First-principles data

Compound & Symmetry & Method & Formation energy per atom [eV per atom] \\
\hline
LaAgMgSe3 & Pnma & r2SCAN+rVV10 & -1.5 \\
Co$_2$CuGe$_3$ & Pnma & r2SCAN meta-GGA & 0.0 \\
B$_{21}$C$_2$ & C2/m & r2SCAN meta-GGA & -0.1 \\
MnTiN$_2$ & P3m1 & r2SCAN meta-GGA & -1.2 \\